Calculated properties

Rb$_3$ReN$_3$ (C2/m, #12) by r2SCAN => formation energy -0.4 eV atom⁻¹
Ag$_3$AsI$_6$ (C2/m, #12) by r2SCAN+rVV10 => formation energy -0.2 eV atom⁻¹
Be$_{10}$P$_2$Se$_7$ (P3m1, #156) by r2SCAN+rVV10 => formation energy -0.7 eV atom⁻¹
Rh$_2$AlGe$_2$ (P$\bar{3}$m1, #164) by PBEsol => formation energy -0.6 eV atom⁻¹
zinc selenite (ZnSeO$_3$) (Pnma, #62) by r2SCAN+rVV10 => formation energy -1.2 eV atom⁻¹ [measured: ZnSeO3 (β): formation enthalpy = -652.7 kJ/mol, or -1.353 eV/atom (single crystal, 298.15 K, solution calorimetry)]
Sc$_4$N$_3$H (Pm$\bar{3}$m, #221) by r2SCAN => formation energy -1.6 eV atom⁻¹
CsK$_2$BiF$_6$ (Pmmm, #47) by HSE06 => formation energy -2.6 eV atom⁻¹
LuMgPdPt (F$\bar{4}$3m, #216) by r2SCAN => formation energy -1.0 eV atom⁻¹
Cs3SbSe4 (P21/m) by r2SCAN+rVV10 => formation energy -1.1 eV atom⁻¹
Mg$_2$Pd$_5$CdPb$_2$ (I4/m, #87) by r2SCAN => formation energy -0.5 eV atom⁻¹
HfTi$_2$Ta$_2$Sb (P4/mmm, #123) by r2SCAN => formation energy -0.2 eV atom⁻¹
Tl$_4$O (P$\bar{3}$m1, #164) by r2SCAN+rVV10 => formation energy -0.4 eV atom⁻¹